| compound | symmetry | method | result |
|---|---|---|---|
| ordered In0.5Ga1.5O3 | No. 33 | r2SCAN | formation energy -1.99 eV per atom |
| As6Hf3Mo | No. 11 | r²SCAN+rVV10 | density 9.25 g/cm³; energy above competing phases 134 meV/atom; cohesive energy 5.14 eV/atom; states at Fermi level 0.45 per eV per atom |
| Al11Au4Mg5 | No. 12 | r2SCAN | formation energy -0.30 eV per atom |
| KLi3S2 | P-3m1 | r2SCAN | net magnetic moment 0.00 μB per atom |